First-principles data

## monoclinic Sb2STe2 (P2/m), -1% strain applied along the [010] axis
HLE17 results
onset of strong absorption (10 per μm): 1.107 eV
reflectance at 589 nm: 60.69 %
refractive index at 589 nm: 5.133
extinction coefficient at 589 nm: 3.824
refractive index at 193 nm: 1.153
extinction coefficient at 193 nm: 1.444